DFT results

When a single Ru adatom on Cu(111) with Bi in a quarter of its top layer is calculated with RPBE (remark: not checked against measurements; the adatom is metastable, as it's lower once it enters or rearranges the surface; functionals disagree on its spin; the added element's arrangement is assumed), the barrier for exchange with a surface atom is 0.795 eV.
We ran HSE06 on a vacancy–vacancy defect pair (Va$_\text{Ga}$–Va$_\text{O}$) in indium gallium zinc oxide (P2/m) (with an ordered cation distribution, O site with local environment 2 Ga + 2 Zn, mean neighbour distance 2.03 Å, net spin moment 1 μB when the charge is +2 and 2 μB when it is +1, in a metastable geometry when it is +1) (remark: one charge is never the lowest (negative U); one charge would lose its carrier to a band; such values missed their lab check) and found that its relaxation energy (charge +2, from the geometry of charge +1) is 1.35 eV, its Huang Rhys factor (charge +2, from the geometry of charge +1) is 52, its effective phonon energy (charge +2, along the +2/+1 configuration coordinate) is 23 meV, its effective phonon energy (charge +1, along the +2/+1 configuration coordinate) is 19 meV and its emission width at 0 K (hole capture at charge +1) is 0.51 eV.